Simulation summary

At the WC level, Ni9Hf7Ti2 (Cm) (remark: doubtful: it includes the strain energy of another functional's geometry) shows a ΔE_mix vs. P31m NiTi and P31m NiHf of 9.824 meV/atom.